Computed values

formula & symmetry & method & remark & V/N [Å^3/atom] \\
\hline
TlNaSSe & I2$_{1}$2$_{1}$2$_{1}$, #24 & MACE-MPA-0 (machine-learned potential) & doubtful: it relaxed to a cell whose proportions differ from the given one's by over 8% & 31.4 \\